Computed values

| formula | symmetry | theory | cohesive energy by the RPA [eV per atom] |
|---|---|---|---|
| AgCa<sub>2</sub>AsSe | P-6m2, no. 187 | the RPA on formation and cohesion (on r2SCAN's orbitals) | 3.53 |